First-principles data

yttrium disilicide (101̄1) (P6/mmm), 15.7 Å thick film; r2SCAN; average distance from each atom to its closest neighbor 2.572 Å; height difference between the highest and lowest nuclei in the film 14.26 Å; shortest interatomic distance 2.348 Å
Fe2Pt2Pd5 (C2/m), (010) surface, 5.7 Å film; PBEsol; average distance from each atom to its closest neighbor 2.628 Å; height difference between the highest and lowest nuclei in the film 3.875 Å; shortest interatomic distance 2.547 Å
ordered MoS₁.₅Te₀.₅ (C2/m), sheet, number of layers: 1; HSE06+D3; average distance from each atom to its closest neighbor 2.432 Å; z_max − z_min of the atomic positions 3.467 Å; lattice parameter along the a axis 3.224 Å; cell length b 5.547 Å
LaYAgCu (110) (P4mm), 10.0 Å thick film; r2SCAN; average distance from each atom to its closest neighbor 2.885 Å; height difference between the highest and lowest nuclei in the film 7.864 Å; shortest interatomic distance 2.781 Å
CuSnSb (110) (F4̄3m), 9.1 Å thick film; r2SCAN; average distance from each atom to its closest neighbor 2.696 Å; height difference between the highest and lowest nuclei in the film 7.078 Å; shortest interatomic distance 2.603 Å
ordered Zr₀.₅Ti₀.₅B₂ (112̄0) (P6/mmm), 7.7 Å thick film; r2SCAN; average distance from each atom to its closest neighbor 1.970 Å; height difference between the highest and lowest nuclei in the film 6.465 Å; shortest interatomic distance 1.709 Å
Mg₃PtAu₂ (110) (P4/mmm), 6.7 Å thick film; r2SCAN; average distance from each atom to its closest neighbor 2.730 Å; height difference between the highest and lowest nuclei in the film 4.654 Å; shortest interatomic distance 2.604 Å
VW, (001) film, slab thickness ca. 9 Å, Miller indices {110} in the underlying cubic lattice, Ti substitution at the outermost V positions; PBEsol; average distance from each atom to its closest neighbor 2.627 Å; z_max − z_min of the atomic positions 6.590 Å; substituent–host NN distance in the slab 2.640 Å
Pd4Au3Al (I4/mmm), (100) surface, 6.1 Å film; r2SCAN; average distance from each atom to its closest neighbor 2.658 Å; height difference between the highest and lowest nuclei in the film 4.494 Å; shortest interatomic distance 2.576 Å
Hg3STe2 (I-4m2), (100) surface, 8.9 Å film; r2SCAN; average distance from each atom to its closest neighbor 2.649 Å; height difference between the highest and lowest nuclei in the film 7.353 Å; shortest interatomic distance 2.487 Å
WMnFeAl (110) (F4̄3m), 4.1 Å thick film; PBEsol; average distance from each atom to its closest neighbor 2.400 Å; height difference between the highest and lowest nuclei in the film 2.534 Å; shortest interatomic distance 2.345 Å
RbLiCd₃O₄ (010) (Cm), 3.7 Å thick film; PBEsol; average distance from each atom to its closest neighbor 2.051 Å; height difference between the highest and lowest nuclei in the film 4.452 Å; shortest interatomic distance 1.859 Å
ZrRh₅Al₄ (110) (P4/mmm), 8.4 Å thick film; r2SCAN; average distance from each atom to its closest neighbor 2.577 Å; height difference between the highest and lowest nuclei in the film 7.196 Å; shortest interatomic distance 2.514 Å
Ti2Si (I4/mcm), (100) surface, 12.2 Å film; r2SCAN; average distance from each atom to its closest neighbor 2.547 Å; height difference between the highest and lowest nuclei in the film 10.74 Å; shortest interatomic distance 2.459 Å
Co2Ga2Ge (P-3m1), (10-10) surface, 13.7 Å film; r2SCAN; average distance from each atom to its closest neighbor 2.377 Å; height difference between the highest and lowest nuclei in the film 12.48 Å; shortest interatomic distance 2.270 Å
IrCo₂Al (110) (P4/mmm), 7.4 Å thick film; r2SCAN; average distance from each atom to its closest neighbor 2.504 Å; height difference between the highest and lowest nuclei in the film 6.051 Å; shortest interatomic distance 2.472 Å
Cs₂SnBr₄I₂ (100) (I4/mmm), 11.9 Å thick film; HSE06; average distance from each atom to its closest neighbor 2.952 Å; height difference between the highest and lowest nuclei in the film 11.78 Å; shortest interatomic distance 2.607 Å
Ta2NbAsP2, (010) film, about 15 Å thick ({10-10} on the underlying hexagonal axes), with Mo for the outermost Ta; PBEsol; average distance from each atom to its closest neighbor 2.486 Å; z_max − z_min of the atomic positions 13.26 Å; substituent–host NN distance in the slab 2.355 Å
RuCoCu₂Al₆ (112̄0) (P3m1), 4.1 Å thick film; r2SCAN; average distance from each atom to its closest neighbor 2.410 Å; height difference between the highest and lowest nuclei in the film 2.296 Å; shortest interatomic distance 2.327 Å
GaB2P2Sb (P3m1), (11-20) surface, 7.2 Å film; r2SCAN; average distance from each atom to its closest neighbor 2.045 Å; height difference between the highest and lowest nuclei in the film 6.271 Å; shortest interatomic distance 1.897 Å
Nb₄AlC₂P (112̄0) (P6̄m2), 6.4 Å thick film; r2SCAN; average distance from each atom to its closest neighbor 2.238 Å; height difference between the highest and lowest nuclei in the film 5.482 Å; shortest interatomic distance 2.075 Å
Sc₃HfPd₄ (112̄0) (R3̄m), 4.6 Å thick film; r2SCAN; average distance from each atom to its closest neighbor 2.651 Å; height difference between the highest and lowest nuclei in the film 2.489 Å; shortest interatomic distance 2.624 Å
LiTlZnSe₂ (110) (C2/m), 11.6 Å thick film; HSE06; average distance from each atom to its closest neighbor 2.530 Å; height difference between the highest and lowest nuclei in the film 11.37 Å; shortest interatomic distance 2.222 Å
Ag₄SnSe₅ (001) (I4/m), 10.9 Å thick film; r2SCAN; average distance from each atom to its closest neighbor 2.652 Å; height difference between the highest and lowest nuclei in the film 8.396 Å; shortest interatomic distance 2.606 Å